Calculated properties

gas-phase reaction Ga(NEtMe)3 → Ga(NEtMe)2 + NEtMe
functional: a collision-limit estimate on CCSD(T)//PBE0-D3(BJ)
remark: not checked against measurements
log10 of an upper bound on the high-pressure rate constant in s⁻¹ at 200 °C: -14.2
log10 of an upper bound on the high-pressure rate constant in s⁻¹ at 300 °C: -8.2
log10 of an upper bound on the high-pressure rate constant in s⁻¹ at 400 °C: -3.9

monoclinic Hf0.5Zr0.5O2 (P21/c) alloyed with Si at 6.25% of the metal sites, coherent with the (001) plane of the polar phase at -3% biaxial strain, in its own most stable orientation, one SQS supercell (Hf15Zr15Si2O64)
functional: DFT (r2SCAN)
remark: not checked against measurements; the monoclinic phase is strongly distorted
relative energy with respect to the ferroelectric Pca2_1 film: -44.2 meV per formula unit

*MoO2Br2 + *H → *MoO2Br + *HBr on Mo(110)
functional: rev-vdW-DF2
remark: this method puts whole depositions too far uphill
reaction energy relative to isolated adsorbed species, without coadsorbate interactions: 2.36 eV

amorphous InGaZnO4, 12 O atoms (those within 4 Å of the defect) at an O vacancy (charge 0; the missing O was bonded to 3 In and 1 Ga; nearest metals In at 1.8 Å, In at 2.0 Å, In at 2.2 Å, Ga at 2.4 Å and Ga at 3.3 Å)
functional: DFT (r2SCAN)
remark: not checked against measurements; a learned potential made the glass
mean O 1s ΔBE (initial state, same atoms, defective minus defect-free): 0.09 eV

a-SiO2 with a surface OH coverage of 4.1 per nm², reaction O-H* + TaCl5 → O-TaCl4* + HCl at a full inhibitor layer of (dimethylamino)trimethylsilane (bound by SiMe3(NMe2) + H* → SiC3H9* + C2H7N; 2.8 per nm²), supercell area of 1.45 nm²
functional: r²SCAN+rVV10
remark: one patch of a glass that a learned potential made; the slab has a lower form
r‡(H–Cl) for the reacting atoms: 1.36 Å
r‡(Ta–O) for the reacting atoms: 2.08 Å
r‡(O–H) for the reacting atoms: 1.52 Å
r‡(Ta–Cl) for the reacting atoms: 2.94 Å

the aqueous cleavage of the Si-Si bond of Si(SiH3)F2-SiH3 (a cluster model of silicon) by F⁻, 3 further explicit waters, etchant at 1 mol/L, associative path
functional: PBE0-D3(BJ)/SMD//B3LYP-D4
remark: this method missed its lab check
ΔG‡ at 25 °C (maximum rise in G from the reactants or any prior minimum): 59.9 kJ/mol
log10 k (Eyring, per bond, k in s⁻¹, 25 °C, 1 M etchant): 2.3

an extra Rh atom in hydrogenated amorphous silicon carbonitride (SiCN:H) with 39% H, charge 0, mean over cells' lowest sites
functional: DFT (r2SCAN)
remark: this method missed its lab check; the glass is a bond-switching model
dNN of Rh: 1.76 Å

amorphous phase of In-Ga-Zn-O with 1:3:6 cation stoichiometry, Ga atom (bonded to 4 O at 1.79 to 1.89 Å), non-defective cell, melt-quench realization 1
functional: LAK on r²SCAN geometries
remark: such values missed their lab check; a learned potential made the glass
nuclear quadrupole coupling constant C_Q of ⁷¹Ga: 16.1 MHz

clean W(110), bis(tert-butylimido)bis(dimethylamido)molybdenum adsorbed on a full inhibitor layer of bis(dimethylamino)dimethylsilane (bound by SiMe2(NMe2)2 → SiC4H12N* + C2H6N*; 1.3 per nm²), supercell area of 1.48 nm²
functional: r²SCAN+rVV10
shortest H(molecule)–H(inhibitor) distance: 2.11 Å
height of the precursor Mo atom above the topmost heavy atom of the undisturbed layer: 3.9 Å
q_Bader of the adsorbed molecule: 0.00 e

amorphous In-Ga-Zn oxide (In:Ga:Zn = 2:1:2), O atom (bonded to 3 In; 3.28 Å from the defect) at an O vacancy holding two H (charge +2; as one H on metal and a hydroxyl; the missing O was bonded to 2 In, 1 Ga and 1 Zn; nearest metals Zn at 1.9 Å, In at 2.2 Å, Ga at 2.4 Å, In at 2.6 Å and Zn at 3.2 Å)
functional: LAK on r²SCAN geometries
remark: such values missed their lab check; a learned potential made the glass
C_Q(¹⁷O): 4.43 MHz

rhombohedral YOF, Ru_i defect
functional: DFT (r2SCAN)
dNN(Ru–O) at q = +5: 1.98 Å
dNN(Ru–O) at q = +4: 2.03 Å
dNN(Ru–O) at q = +3: 2.12 Å
dNN(Ru–O) at q = +2: 2.16 Å
dNN(Ru–O) at q = +1: 2.18 Å
dNN(Ru–O) at q = 0: 2.36 Å

rhombohedral GeTe, Co_Ge defect
functional: DD-RSH-CAM
dNN(Co–Te) at q = 0: 2.77 Å
magnitude of the Co displacement from its lattice site for defect charge 0: 0.04 Å

step AlI2(ad) + [Ni(tmeda)Cl2](ad) → AlClI2(ad) + [Ni(tmeda)Cl](ad) at the Al/Ni-terminated (110) face of NiAl, tmeda: tetramethylethylenediamine
functional: harmonic transition-state theory on rev-vdW-DF2
remark: this method missed its lab check on barriers; a pose with a barely broken bond is lower; further bonds break past the saddle
300 °C reverse rate constant per site at unit coverages, log10(k/s⁻¹): 2.2

the gas-phase dissociative electron attachment e⁻ + Ta(O)H(OiPr)2 → Ta(O)H(OiPr) + OiPr⁻
functional: ωB97M-V//ωB97X-D3(BJ)
remark: not checked against measurements
minimum energy thermochemically required for the reaction at 0 K: 3.70 eV

the gas-phase reaction WOCl4(py) → WOCl4 + pyridine, py: pyridine
functional: a collision-limit estimate on PBE0-D3(BJ)
remark: not checked against measurements
log10 of an upper bound on the high-pressure rate constant in s⁻¹ at 200 °C: 8.5
log10 of an upper bound on the high-pressure rate constant in s⁻¹ at 300 °C: 10.3
log10 of an upper bound on the high-pressure rate constant in s⁻¹ at 400 °C: 11.5

zinc-blende BN, H_i defect, defect charge -1, concentration 1e20 cm⁻³, carrier-phonon scattering not included
functional: HSE06 (partly with r²SCAN force constants) + T-matrix and Boltzmann transport
remark: the same calculation in r2SCAN missed its lab check on dopants that give free carriers; the defect's scattering is probably a little low
reduction in lattice thermal conductivity at 300 K: 48 %
excess thermal resistivity at 300 K: 1.0 m K/kW

the gas-phase dissociative ionization e⁻ + GaMe(iBu) → Ga(iBu)⁺ + CH3 + 2 e⁻
functional: ωB97M-V//ωB97X-D3(BJ)
remark: not checked against measurements
minimum energy thermochemically required for the reaction at 0 K: 8.63 eV

amorphous phase of In-Ga-Zn-O with 4:2:3 cation stoichiometry, Ga atom (bonded to 4 O; 2.96 Å from the defect) at interstitial H (charge +1; as a hydroxyl; nearest metals Zn at 2.4 Å, In at 2.5 Å, Zn at 2.6 Å, In at 2.7 Å and Ga at 3.0 Å)
functional: DFT (r2SCAN)
remark: not checked against measurements; a learned potential made the glass; without the cell's charged background, about 0.2 eV higher per unit of positive charge; with the core hole its sign may differ
Ga 1s binding energy shift in the initial-state approximation, relative to the Ga mean in the pristine film: 0.03 eV
initial-state gallium 1s core-electron binding energy minus that of the same atom without the defect: 0.09 eV

clean Co(0001), ordered monolayer of the thiol C4H10S (R-SH → RS* + ½ H2, R = butyl), packing density 4.76 molecules/nm², 1 per supercell
functional: BEEF-vdW on rev-vdW-DF2 geometries
remark: not checked against measurements; uncertain by about 0.2 μB
adsorbate-induced shift in the spin moment of the FM slab: -0.5 μB per molecule

clean Cu(111), reaction TaCl5 → TaCl4* + Cl*, supercell area of 0.88 nm²
functional: rev-vdW-DF2//r²SCAN+rVV10
remark: not checked against measurements
ΔE_rxn (separated reactants → adsorbed products, surface annealed): -1.32 eV

Ta2C (P-3m1), Ag on C's site, rich limits set by the pure elements or spontaneous vacancies, ignoring other compounds
functional: RPBE on r²SCAN geometries
remark: not checked against measurements
solution energy of Ag under Ta-rich conditions, relative to bulk Ag: 6.84 eV
solution energy of Ag under C-rich conditions, relative to bulk Ag: 8.82 eV

Cu2HfIn (Fm-3m, no. 225), geometry optimized at the r²SCAN level
functional: LAK
average carrier speed at the Fermi level: 8.17 ×10⁵ m/s

O vacancy with 2 added H atoms near the amorphous Al2O3/amorphous InGaZn4O7 interface, at a depth of 0.2 Å in amorphous InGaZn4O7 from interface 2
functional: DFT (r2SCAN)
remark: one site in one model; shallow levels aren't counted; the passivant doesn't stay bonded at the defect; includes a wider rearrangement of the stack
stable defect charge at EF − EV = 0, with EV that of a-InGaZn4O7: 4 e
thermodynamically stable charge state for EF at the a-InGaZn4O7 CBM: 2 e

amorphous CaMgSi2O6, reaction Si-O + H2O → Si-OH + H-O of one molecule with one Si-O bond, at one 1.59 Å bond picked as typical, with the attacked Si bonded to 4 O, and the leaving O to 1 Si and 2 Ca at angles of 129° and 130° to the bond
functional: transition-state theory on r²SCAN+rVV10
remark: not checked against measurements; a learned potential made the glass; other bonds change too; the search is unsure in glasses with a metal; the highest of 2 saddles; the attacked bond doesn't fully break; a higher saddle may lie on the way; no tunnelling or back reaction
log10 of the reaction rate per bond in s⁻¹ at 400 °C, in equilibrium with the gas at 1 bar: -1.5
log10 of the reaction rate per bond in s⁻¹ at 900 °C, in equilibrium with the gas at 1 bar: 1.3